Calculated properties

r2SCAN meta-GGA gives the (100) surface of Cu4Ge in I4/m a vacuum work function of 4.3 eV.
r2SCAN meta-GGA gives the (11-20) surface of HfTi2Nb4Mo in R3m a vacuum work function of 4.5 eV.
r2SCAN meta-GGA gives the (31-3) surface of Nb19Ge5 in P2/m a vacuum work function of 3.8 eV.
r2SCAN meta-GGA predicts that a (11-20)-oriented Y3O surface in R-3c, no. 167 has a vacuum work function of 3.1 eV.
r2SCAN+rVV10 predicts that the (0001) surface of TlLa2I2 in P-3m1 has a vacuum work function of 4.1 eV.
DFT (PBEsol) gives a (211)-oriented ScZr3Os4 surface in Im-3m, no. 229 a vacuum work function of 3.4 eV.
r2SCAN+rVV10 predicts that a (10-16)-oriented BiPd3Te2 surface in P63/mmc, no. 194 has a vacuum work function of 4.8 eV.
r2SCAN meta-GGA gives a (11-20)-oriented Cu2GaO4 surface in R-3m, no. 166 a vacuum work function of 6.0 eV.
r2SCAN meta-GGA gives a (221)-oriented TiTc2Si surface in Fm-3m, no. 225 a vacuum work function of 4.3 eV.
r2SCAN meta-GGA predicts that the (001) surface of Si13As9 in C2/m has a vacuum work function of 5.0 eV.
r2SCAN meta-GGA gives a (210)-oriented ScZr4Os5 surface in P4/m, no. 83 a vacuum work function of 4.1 eV.
DFT (PBEsol) gives a (210)-oriented ScTiOs2 surface in Fm-3m, no. 225 a vacuum work function of 4.1 eV.
r2SCAN meta-GGA predicts that a (10-10)-oriented La7Pt3 surface in P63mc, no. 186 has a vacuum work function of 2.6 eV.
r2SCAN meta-GGA gives a (11-1)-oriented Ti2NbC2 surface in C2/c, no. 15 a vacuum work function of 3.4 eV.
r2SCAN meta-GGA gives a (10-1)-oriented Zr6Ti2Re surface in C2/m, no. 12 a vacuum work function of 3.4 eV.
r2SCAN meta-GGA gives the (113) surface of Sc4Rh3Ir in P4/mmm a vacuum work function of 3.7 eV.